Computed values

Hf2Te2H3F in Fmmm
functional: GGA-PBEsol
remark: doubtful: the cell and its end members may not have kept one structure
alloy formation enthalpy from the P4/mmm parent compounds HfTeF2 and HfTeH2: 16.35 meV atom⁻¹